crystal & system & method & remark & adsorbate binding energy E$_{b}$ (more negative = stronger binding) [eV] \\
\hline
3-hexyne adsorbed on α-cristobalite SiO2(101) with 4.9 single silanols per nm² & molecular adsorption, coverage 0.61 nm⁻² & HSE06-D3//r²SCAN+rVV10 & the same calculation in r2SCAN+rVV10 missed its lab check & -0.77 \\
AlEt3 adsorbed on Si(111), with one H on each top Si atom & molecular adsorption, coverage 0.87 nm⁻² & HSE06-D3//r²SCAN+rVV10 & not checked against measurements; counts from the monomer, though the vapour can be largely dimers & -0.75 \\